Computed values

Task: estimate the DFT (r2SCAN) result for LiTaO3 (space group R3c) (LiNbO3-type structure, in hydrostatic tension).
Answer: length of the most stretched Li–O bond at 5.4% mean linear strain 2.499 angstrom, length of the most stretched Li–O bond at 6% mean linear strain 2.587 angstrom and length of the most stretched Li–O bond at 8% mean linear strain 2.962 angstrom

Task: estimate the DFT (r2SCAN) result for lithium niobate (space group #161) (structure type LiNbO3, tensile axis ∥ [2-1-10], other σ_ij = 0).
Answer: Li-O bond length (most elongated bond of this type) under a tensile strain of 8.1% 2.411 angstrom, Li-O bond length (most elongated bond of this type) under a tensile strain of 8.7% 2.500 angstrom, Li-O bond length (most elongated bond of this type) under a tensile strain of 10% 2.674 angstrom and Li-O bond length (most elongated bond of this type) under a tensile strain of 12.5% 2.940 angstrom